Simulation summary

Crystal & Space group & Theory & Result \\
\hline
BaGa$_{2}$Sb$_{2}$O$_{7}$ & R32 & HSE & theoretical min. direct gap 4.69 eV; D$_{calc}$ 4.80 g/cc; energy relative to the most stable decomposition products -4 meV atom⁻¹ \\
GeSi$_{3}$ & P-4m2 & HSE & theoretical min. direct gap 1.20 eV \\